{"formula": "gas-phase DI process e⁻ + RuF2(CO)2 → 2e⁻ + RuF2(CO)⁺ + CO", "xc": "B2GP-PLYP-D3(BJ)//ωB97X-D3(BJ)", "remark": "not checked against measurements; a ground state's spin is unsure", "minimum energy thermochemically required for the reaction at 0 K [eV]": 10.86}
{"formula": "TiAl3 intermetallic", "sg": "I4/mmm", "case": "Ni incorporated on the Al sublattice, the lowest of the inequivalent sites, rich limits set by the pure elements or spontaneous vacancies, ignoring other compounds", "xc": "RPBE on r2SCAN geometries", "remark": "not checked against measurements", "E_sol(Ni), Ti-rich, μ_Ni = E_bulk(Ni) [eV]": -0.13, "E_sol(Ni), Al-rich, μ_Ni = E_bulk(Ni) [eV]": 0.39}
{"formula": "AlN with an amorphous structure", "case": "reaction Al-N + NH3 → Al-NH2 + H-N of one molecule with one Al-N bond, at one 1.86 Å bond picked for a low product, with the attacked Al bonded to 4 N, and the leaving N to 4 Al at angles of 94°, 101° and 139° to the bond", "xc": "PBE0-D3(BJ) on r2SCAN+rVV10 geometries", "remark": "a learned potential made the glass", "calculated E_g (Γ point, unreacted cell without the molecule) [eV]": 4.45, "calculated HOMO–LUMO gap of the reactant-complex cell at Γ [eV]": 4.76}
{"formula": "interstitial O in amorphous InGaZnO4 of low density (4.75 g/cm³)", "case": "at a site where it rests at charge 0 as a peroxide ion, with O bonded to Ga at 1.94 Å, Zn at 2.21 Å, and O bonded to Ga at 2.05 Å, In at 2.21 Å, Fermi level at the conduction band minimum, against ½O2", "xc": "r2SCAN", "remark": "a learned potential made the glass; not checked against measurements, and a related check on crystals missed; one site in one model; includes a lasting rearrangement of the glass", "formation energy in charge state -2 [eV]": -1.54}